Calculations on the (010) surface of Sc-Pt-Ga-Al compound Sc₂Pt₂Ga₃Al [Cm] (4.2 Å slab) with DFT-HSE06 yield a density of states within about 0.2 eV of the Fermi energy of 0.511 states/eV per atom.
Calculations on P substituting for Ge (site 2 of 3) in Sn2Ge3 [C2/m] (1 in 18) with DFT (LDA) (remark: doubtful: it includes the strain energy of another functional's geometry) yield a substitution energy E_sub of 0.5 eV.
Calculations on gold indium bismuth antimonide (Au₆In₂BiSb₃) [Pm] with PET-OMat-S (machine-learned potential) yield a formation energy per atom of -0.1 eV atom⁻¹.
With DFT-PBEsol, we obtain for neutral V_Ni (next to 11 Ni and 1 Sb) in nickel antimonide (Ni₈Sb) [I4/mmm] (27-atom host supercell, Ni-rich regime) a formation enthalpy of 1.5 eV.
With LDA+U, we obtain for the (110) surface of strontium vanadium oxide (Sr₂V₂O₇) [C2/m] (11.8 Å slab) a valence band maximum below the vacuum level of 6.1 eV.
With DFT-HSE06, we obtain for neutral V_P in GaB₄P₄Sb [I-4] (30-site supercell) (remark: doubtful: the moment doesn't fit the electron count, so bands are partly filled on this k-mesh) a theoretical maximum bandgap in the neighbourhood of the Fermi energy of 0.574 eV, a theoretical energy of the lowest unoccupied state relative to the highest occupied state of 0.000 eV, a net spin magnetization integrated over the cell of 0.750 Bohr magnetons and a maximum atom-resolved spin moment of 0.264 Bohr magnetons.
Calculations on Zr₆GeBi₂ [P-62m] with DFT-HSE06 yield a theoretical E_g of 0.0 eV.
With DFT-PBEsol, we obtain for Cs₂Na₂SeTe [P4mm] an a-axis length of 5.081 angstrom, a c-axis lattice parameter of 8.325 angstrom, a mass per unit volume of 4.005 g cm⁻³, a mean nearest-neighbour distance of 3.246 angstrom and an average distance from Cs to its 9 nearest neighbors of 3.818 angstrom.